Simulation summary

Compound & Case & Theory & Remark & Result \\
\hline
polar orthorhombic (Pca21) HfO2 with Sr on 3.12% of the cation sites and Mo on 3.12% of the cation sites & stress-free, one Hf30SrMoO64 SQS, most favourable unconstrained ferroelectric reversal path identified in a cell of 32 f.u. & r2SCAN+rVV10 & not checked against measurements & switching barrier 39.8 meV per formula unit \\
hydroxylated α-Al2O3(0001), with 5.1 terminal OH and 5.1 bridging OH per nm² & C atom (bonded to 3 H and O) of intact adsorbed MeOH, coverage 0.73 per nm² & PBEsol ΔSCF on r2SCAN+rVV10 geometries & not checked against measurements; a bond of the surface opens & core-level C 1s binding-energy shift (relative to C bonded to 3 H and O in gaseous MeOH) 0.36 eV \\